Simulation summary

formula  system  functional  remark  ¹⁷O C_Q [MHz]
amorphous Ga-Zn-O with Ga:Zn = 2:1  O atom (bonded to 2 Ga and 1 Zn at 1.84 to 1.99 Å) (the lower in coupling of 2 such), no defects, quench #4  HSE06 on r2SCAN geometries  such values missed their lab check; a learned potential made the glass  4.30